DFT results

HISS run on SrLaO4 [Cm], (010) surface, 4.1 Å film finished: work function = 5.40 eV
PBEsol run on SnGe2Si3N8 [R3m], Bi substituting for Ge (4-fold site), 1 in 4 finished: computed widest gap near the Fermi level = 0.507 eV, computed gap between filled and empty levels = 0.000 eV
r²SCAN run on LaNiO3 [R-3c] finished: magnetic moment = 0.20 μB/atom
HSE06 run on Tl2TeCl2Br4 [C2/m], Tl-site Cd (CdTl), sublattice concentration 1/8 (remark: doubtful: a missing or small moment may come from starting with too little spin, or none) finished: computed widest gap near the Fermi level = 1.964 eV, computed gap between filled and empty levels = 0.000 eV
PBEsol run on Al8C2S3O5 [P1] finished: hole mass (harmonic mean over directions) = 2.022 m_e, energy of mixing from Al4CO4 and Al4CS4 in the Cmc21 structure = 81.34 meV/atom
PBEsol run on Sr2GeNAs [P2_1/m], (010)-oriented surface, 5.9 Å slab finished: surface energy = 0.57 J/m2
r²SCAN run on Zn3Hg2Se4Te [Imm2] (remark: doubtful: the gap is so narrow that the bands may be inverted) finished: hole mass (harmonic mean over directions) = 0.091 m_e
r2SCAN+D3(BJ) run on VSnS2Se2 [Pm] finished: formation energy = -0.65 eV/atom
r²SCAN run on Ga4Au3IrLa2 [C222], Au-site Cu (CuAu) (5-fold site), sublattice concentration 1/9 finished: substitution energy = 0.67 eV
SevenNet-l3i5 (machine-learned potential) run on K2Cd2STeSe [Cm] finished: volume = 33.2 Å³/atom
r²SCAN run on Ni3Cu2Ga [Cmmm], neutral Ga-on-Cu antisite, 36-atom cell, from the pure elements finished: formation energy = -1.11 eV
LDA run on Y8MgS4 [C2/m], neutral Mg antisite on the Y site (MgY) (site 1 of 2), supercell of 26 atoms finished: density of states within about 0.4 eV of the Fermi level = 0.760 states/eV per atom
PBEsol run on ZnAu3Ba4 [Pmm2] finished: lattice constant a = 4.531 Å, lattice constant b = 4.785 Å, lattice constant c = 12.11 Å, density = 7.622 g/cm³, mean distance to the nearest neighbour = 3.113 Å, mean distance from Au to its 2 nearest neighbours = 2.913 Å
r²SCAN run on CuPt5Mg4 [P4/mmm] finished: volume = 15.0 Å³/atom
BLYP run on SrIrNiSb2 [P4/nmm], (100) surface, 13.6 Å film finished: density of states within about 0.2 eV of the Fermi level = 0.653 states/eV per atom
PBEsol run on Zn2AgY3 [P4/mmm], (110)-oriented surface, 5.0 Å slab finished: density of states within about 0.2 eV of the Fermi level = 1.283 states/eV per atom
r2SCAN+SOC run on MoW2Nb2Ta [Amm2] finished: density of states within about 0.4 eV of the Fermi level = 0.691 states/eV per atom
PBEsol run on ScGe [Pnma] finished: density of states within about 0.4 eV of the Fermi level = 0.496 states/eV per atom
LDA run on Pd8Nb3Ta [Immm] (remark: doubtful: it includes the strain energy of another functional's geometry) finished: formation energy = -0.40 eV/atom
PET-MAD-S 1.6 (machine-learned potential) run on AgInS2 (silver indium sulfide) [Pna2_1] finished: formation energy = -0.59 eV/atom
PBEsol run on RuRh4Pt4 [I4/mmm], (100) surface, 8.2 Å film finished: surface energy = 2.61 J/m2
r²SCAN run on Mg4Pd5Au [P4/mmm], (110) surface, 9.1 Å film finished: surface energy = 1.16 J/m2
HSE06 run on NiCoSrP2 [I-4m2], (100)-oriented surface, 5.7 Å slab (remark: doubtful: it includes the strain energy of another functional's geometry) finished: surface energy = 1.21 J/m2
MACE-MPA-0 (machine-learned potential) run on CaLaAgSe3 [P21/m] finished: bulk modulus = 43 GPa
optPBE-vdW run on SiSb2Te4 [R-3m] finished: bulk modulus = 27 GPa
HSEsol+SOC run on Pt2GeSi2 [P2_1/m], (010)-oriented surface, 5.4 Å slab finished: density of states within about 0.2 eV of the Fermi level = 0.253 states/eV per atom
SevenNet-0 (machine-learned potential) run on Ru2NiCuLa2Ge4 [C222] finished: shear modulus (Hill average) = 25.75 GPa, Young's modulus (Hill average) = 71.47 GPa, highest zone-centre vibration of the computed cell = 221.5 cm⁻¹, energy of mixing from LaNiRuGe2 and LaCuRuGe2 in the I-4m2 structure = -4.403 meV/atom, Poisson's ratio (Hill average) = 0.388, longitudinal speed of sound in a polycrystal = 4.202 km/s
optB86b-vdW run on Pd4SrSi4, (100)-oriented film, around 8 Å in thickness, indices relative to the ordered structure's axes finished: density of states within about 0.2 eV of the Fermi level = 0.293 states/eV per atom
SCAN+rVV10 run on Ga2TaSr3O9 [P-3m1], Ga-site Ge (GeGa), sublattice concentration 1/4 finished: density of states within about 0.4 eV of the Fermi level = 0.326 states/eV per atom
r2SCAN+SOC run on LaSeCl [Pnma], (100)-oriented surface, 7.5 Å slab (remark: doubtful: it includes the strain energy of another functional's geometry) finished: surface energy = 0.70 J/m2
PBEsol run on Sn3Y9PTe5 [C2], two widely spaced dopants finished: density of states within about 0.4 eV of the Fermi level = 0.292 states/eV per atom
r2SCAN+D3(BJ) run on AuYSrSe3 [P2_1/m], (010)-oriented surface, 8.2 Å slab finished: computed band gap = 2.22 eV